First-principles data

Formula	Symmetry	Case	Method	Average isomer shift relative to CaSnO3 or SnO2 [mm/s]
tetragonal Ba2Mg4Sn3Bi	P-4m2	119Sn Mössbauer parameters	DFT (r2SCAN)	1.96
Pd2PtSn4	C2/m	119Sn Mössbauer spectrum	DFT (r2SCAN)	2.09
orthorhombic Nb12Sn3Sb	Pmmm	119Sn Mössbauer parameters	DFT (r2SCAN)	1.39
orthorhombic Sr3Sn4	Cmcm	119Sn Mössbauer parameters	DFT (r2SCAN)	2.17
monoclinic Sr3Pd2Sn4	C2/m	119Sn Mössbauer parameters	DFT (r2SCAN)	2.07
Sr2CaAg3Sn4	P-4m2	119Sn Mössbauer spectrum	DFT (r2SCAN)	2.11
orthorhombic Ca3Y3Sn4	Amm2	119Sn Mössbauer parameters	DFT (r2SCAN)	1.85
Sn5PSe4	I4/mmm	119Sn Mössbauer spectrum	r²SCAN+rVV10	3.40
tetragonal Fe2Sn3	P-4c2	119Sn Mössbauer parameters	DFT (r2SCAN)	2.12
hexagonal ScMn6GaSn5	P-6m2	119Sn Mössbauer parameters	DFT (r2SCAN)	1.90
tetragonal Ca2PtAu3Sn4	P-4m2	119Sn Mössbauer parameters	DFT (r2SCAN)	1.92
monoclinic YMg5Sn6	C2/m	119Sn Mössbauer parameters	DFT (r2SCAN)	2.35